DFT results

crystal; symmetry; functional; result
Fe2NiRh4Sn; I4/mmm; r²SCAN; "density 10.46 g/cm³; energy above competing phases 13 meV/atom; cohesive energy 5.12 eV/atom; states at Fermi level 0.70 per eV per atom"
SrSnN2; Pbca; HSE; computed band gap 2.28 eV
YPd2; Imma; r²SCAN; formation energy -0.79 eV/atom
V2(BO3)(CO3); R32, No. 155; r²SCAN; volume 9.3 Å³/atom
B2 ScAg; Pm-3m, No. 221; GGA-PBE; "density 6.25 g/cm³; energy above competing phases -31 meV/atom; cohesive energy 3.61 eV/atom; states at Fermi level 0.77 per eV per atom"
Li3AuS2; Ibam, No. 72; HSEsol; "computed least direct gap 2.58 eV; computed band gap with spin-orbit coupling 2.39 eV; density 4.69 g/cm³; energy above competing phases -8 meV/atom"
Ba2CrOsO6; P6_3/mmc, No. 194; r²SCAN linear response; "magnon bandwidth by linear response 164 meV; Curie-Weiss temperature by linear response -797 K; magnon speed by linear response 51.8 km/s"
Sc3CoSi3; C2/m; r²SCAN; formation energy -0.84 eV/atom
La2CrO6; C2/c, No. 15; r²SCAN; "density 5.51 g/cm³; energy above competing phases -101 meV/atom; cohesive energy 6.19 eV/atom"
SbCl3·H2O; P2_1/m, No. 11; r²SCAN+D4; formation energy -1.05 eV/atom
CsK2As7; Cc, No. 9; r²SCAN; computed band gap 1.91 eV
CoTa2O6; Fddd, No. 70; r²SCAN+U; formation energy -2.78 eV/atom